First-principles data

Calculations on Pt₂AuZn₃ in P4/mmm with BEEF-vdW yield a density of states within about 0.2 eV of the Fermi level of 0.260 states/eV per atom.
With r²SCAN+SOC, we obtain for the (010) surface of La4GeP2 in Cmcm (13.7 Å film) a density of states within about 0.2 eV of the Fermi level of 0.636 states/eV per atom.
Calculations on ZrCoBC (100) in P4/nmm (10.1 Å film) with r²SCAN yield a density of states within about 0.2 eV of the Fermi level of 0.433 states/eV per atom.
With r²SCAN, we obtain for MgLaRu in P6̄2m a density of states within about 0.2 eV of the Fermi level of 0.624 states/eV per atom.